{"compound": "a-GaZnO (Ga:Zn = 1:2)", "system": "14 O atoms (those within 4 Å of the defect) at an O vacancy with one H 2.8 Å away (charge -1; as H on metal; the missing O was bonded to 3 Ga; the metals nearest to the vacant site are Ga at 1.5 Å, Ga at 1.6 Å, Ga at 2.5 Å, Zn at 3.3 Å and Zn at 3.7 Å)", "method": "r²SCAN", "remark": "not checked against measurements; a learned potential made the glass; metals trap two of the electrons, and in HSE06 such forms are almost never as stable as charge +1; without the cell's charged background, about 0.2 eV higher per unit of positive charge", "mean O 1s ΔBE (initial state, same atoms, defective minus defect-free) [eV]": -0.27}